According to r2SCAN+rVV10, CNS2F5 (P-1) has an incompressibility of 11 GPa.
According to r2SCAN+rVV10, monoclinic TeSO4 (Cc) has an incompressibility of 32 GPa.
At the r²SCAN level, orthorhombic Ni5Ga6 (Immm) shows an incompressibility of 158 GPa.
At the r2SCAN+rVV10 level, Pb2TeCl2 (Pnma) shows an incompressibility of 21 GPa.
According to GGA-PBEsol, Ca2ScTaO6 (P21/c) has an incompressibility of 165 GPa.
At the r²SCAN level, triclinic Sr5Bi3O12 (P-1) shows an incompressibility of 112 GPa.
At the r2SCAN+rVV10 level, tetragonal Sc4SiSe3 (I4/mmm) shows an incompressibility of 88 GPa.
According to r²SCAN, orthorhombic AgIn (Pnma) has an incompressibility of 65 GPa.